First-principles data

At the r2SCAN+rVV10 level, the etch step (*Ge)(*GeH)2Ge• + CCl4(g) → (*Ge)(*GeH)2GeCl + CCl3(g) (the dangling bond taking Cl from CCl4) on Ge(110) surface with each topmost Ge atom bonded to one H atom (1.36 nm² cell) shows a Ge-Cl distance at the transition state (a bond that the reaction forms) of 2.83 Å and a scissile Cl–C bond length in the transition structure of 1.88 Å.